Computed values

Al₂In₂S₅O (C2), +1% uniaxial strain along [100] by DFT (PBE) -> reciprocal of the direction-averaged inverse hole effective mass 1.093 m_e
InGa3O6 (R3) by DFT (PBE) -> reciprocal of the direction-averaged inverse hole effective mass 1.558 m_e
AlGaLu₂O₆ (Cm) by LAK (remark: doubtful) -> reciprocal of the direction-averaged inverse hole effective mass 1.775 m_e
WSnLi₂O₆ (R3) by PBEsol+U -> reciprocal of the direction-averaged inverse hole effective mass 3.175 m_e